monoclinic HfO<sub>2</sub>, oxygen divacancy, charge -2, on the O site with 4 Hf at 2.14 to 2.25 Å by DFT-r2SCAN (remark: such values missed their lab check, which had only other elements; the ground state's spin is unsure; the frozen core may make Hf's shifts 10 to 20% too large) → Hf 4f core-electron binding energy shift ΔCEBE referenced to defect-free bulk (initial-state model, mean of 2 atoms at a distance of 1.6 Å from the defect centre) -1.48 eV, Hf 4f core-electron binding energy shift ΔCEBE referenced to defect-free bulk (initial-state model, mean of 2 atoms at a distance of 2.8 Å from the defect centre) -1.06 eV, Hf 4f core-electron binding energy shift ΔCEBE referenced to defect-free bulk (initial-state model, mean of 2 atoms at a distance of 3.3 Å from the defect centre) -0.53 eV
HfZrO4 (Pc), vacancy of O next to a vacancy of Zr, polar orthorhombic phase, Hf and Zr in alternate (001) planes, charge -2, on the O site with 2 Zr at 2.04 to 2.16 Å and 1 Hf at 2.13 Å by DFT-r2SCAN (remark: such values missed their lab check, which had only other elements; the frozen core may make Hf's shifts 10 to 20% too large) → Hf 4f initial-state CLS (binding-energy scale, perfect-crystal reference) of one atom at a distance of 3.0 Å from the defect centre -0.04 eV, Hf 4f initial-state CLS (binding-energy scale, perfect-crystal reference) of one atom at a distance of 3.5 Å from the defect centre -0.43 eV, Hf 4f initial-state CLS (binding-energy scale, perfect-crystal reference) of one atom at a distance of 4.0 Å from the defect centre -0.65 eV